Relaxed structures from a DFT study of the recoil ejection of Al(NH2) from the surface of AlN(0001), with NH2 on three in four of the top Al atoms and NH3 on the rest

They can include metastable forms, forms that only their symmetry keeps from distorting, and reference structures, such as a clean host or a free molecule. Many lattices were held, and may come from another functional. Learned potentials proposed many of the starting structures, and made any amorphous part.

A slab (48 Al, 36 H and 60 N atoms), relaxed in r2SCAN with the first 57 atoms held:
144
Lattice="10.7517 0 0 -5.3759 9.3113 0 0 0 25.5" pbc="T T F"
H 1.787 0.009 2
H -0.886 1.552 2
H 1.786 3.095 2
H 7.163 3.113 2
H 4.49 4.656 2
H 1.787 6.216 2
H 7.163 6.199 2
H -0.885 7.759 2
H 1.787 9.303 2
N 7.169 0.002 3.022
N 4.48 1.552 3.023
N 9.854 1.552 3.022
N 1.793 3.105 3.022
N 7.169 3.103 3.022
N -0.896 4.656 3.023
N 4.478 4.656 3.022
N -3.583 6.209 3.023
N 1.793 6.206 3.022
N -0.897 7.759 3.023
N 4.48 7.759 3.023
N -3.583 9.31 3.023
Al 3.621 0.063 3.587
Al 0.896 1.552 3.617
Al 6.199 1.552 3.587
Al 3.62 3.041 3.587
Al -1.755 3.167 3.587
Al 0.823 4.656 3.587
Al 6.272 4.656 3.617
Al -1.755 6.144 3.587
Al 3.62 6.271 3.587
Al 0.896 7.76 3.617
Al 6.199 7.759 3.587
Al 3.621 9.248 3.587
N 3.584 0 5.482
N 8.96 0 5.482
N 0.896 1.552 5.482
N 6.272 1.552 5.482
N -1.792 3.104 5.482
N 3.584 3.104 5.482
N 0.896 4.656 5.482
N 6.272 4.656 5.482
N -1.792 6.207 5.482
N 3.584 6.207 5.482
N -4.48 7.759 5.482
N 0.896 7.759 5.482
Al 1.792 0 6.07
Al 7.168 0 6.07
Al -0.896 1.552 6.07
Al 4.48 1.552 6.07
Al 1.792 3.104 6.07
Al 7.168 3.104 6.07
Al -0.896 4.656 6.07
Al 4.48 4.656 6.07
Al -3.584 6.207 6.07
Al 1.792 6.207 6.07
Al -0.896 7.759 6.07
Al 4.48 7.759 6.07
N 1.79 0.007 7.949
N 7.162 6.203 7.949
N -0.889 7.757 7.949
N -0.892 1.549 7.956
N 4.48 1.554 7.961
N 1.787 3.103 7.955
N 7.168 3.108 7.956
N -0.895 4.654 7.961
N 4.483 4.652 7.955
N 1.794 6.212 7.955
N 4.478 7.759 7.961
N 1.788 9.31 7.956
Al 8.954 0.003 8.568
Al 0.895 1.554 8.584
Al 6.278 1.556 8.568
Al 3.576 3.107 8.568
Al 8.96 3.097 8.568
Al 0.903 4.661 8.568
Al 6.271 4.654 8.584
Al -1.798 6.212 8.554
Al 3.585 6.199 8.568
Al -4.473 7.762 8.554
Al 0.898 7.759 8.584
Al -1.793 9.304 8.554
N -1.805 6.212 10.432
N -4.47 7.768 10.432
N -1.79 9.298 10.432
N 0.896 1.554 10.466
N 6.275 1.564 10.456
N -1.783 3.095 10.456
N 3.564 3.099 10.457
N 0.902 4.675 10.457
N 6.271 4.655 10.466
N 3.598 6.193 10.456
N 0.897 7.758 10.466
N 3.572 9.308 10.456
Al 4.473 1.544 10.973
Al -0.9 4.665 10.973
Al 4.49 7.758 10.972
Al 1.801 0.004 11.064
Al 7.154 0.004 11.09
Al 9.859 1.538 11.09
Al 1.768 3.11 11.086
Al 7.179 3.113 11.09
Al 4.486 4.632 11.085
Al 1.81 6.225 11.086
Al 7.159 6.214 11.064
Al -0.897 7.749 11.064
N 1.877 0.102 12.929
N 7 0.057 12.937
N 9.891 1.379 12.937
N 4.419 1.467 12.904
N 1.576 3.164 12.931
N 7.298 3.223 12.937
N 4.534 4.438 12.931
N -0.942 4.752 12.904
N 7.035 6.231 12.929
N 1.949 6.366 12.932
N -0.852 7.636 12.929
N 4.584 7.749 12.904
H 1.019 0.567 13.24
H 5.21 0.882 13.215
H 3.509 1.022 13.175
H -1.846 4.36 13.213
H 7.063 5.257 13.243
H -0.872 5.763 13.175
H 5.425 7.183 13.174
H -0.023 8.149 13.241
H 4.696 8.727 13.215
H 4.514 2.423 13.271
H -0.163 4.192 13.273
H 3.709 7.353 13.27
H 7.173 0.93 13.421
H 9.049 1.096 13.425
H 7.961 2.637 13.429
H 1.786 4.036 13.404
H 3.669 4.188 13.398
H 2.592 5.745 13.411
H -2.925 6.661 13.403
H -1.619 8.108 13.401
H -3.527 8.513 13.403
H -0.358 2.082 13.471
H 1.888 2.39 13.51
H 6.437 3.31 13.469
H 5.044 5.098 13.51
H 1.121 6.491 13.505
H 1.983 8.586 13.474
